1. In3Pd2Pt in P4/mmm: DFT-PBEsol bulk modulus 145 GPa